Compound  Case  Method  Remark  XPS chemical shift of Hf 4f7/2 from the substrate component [eV]  Initial-state term of ΔE$_B$(Hf 4f7/2) relative to the substrate line [eV]  Final-state component of the Hf 4f7/2 CLS (referenced to the substrate line) [eV]
amorphous HfO$_2$ with 6.7 OH groups/nm²  surface Hf atom (bonded to 6 O, and to F of the adsorbate; 3.1 Å below the adsorbate-free surface's top heavy atom) beside intact adsorbed MoF6, 0.84 nm⁻² coverage  r2SCAN ΔSCF on r2SCAN+rVV10 geometries  its lab check passed, but had no case like this; one small patch, and a learned potential made the glass; partly dissociated, with a bond stretched by over 18%; a bond of the surface opens; less sure for a transition metal in a compound  0.71  0.60  0.11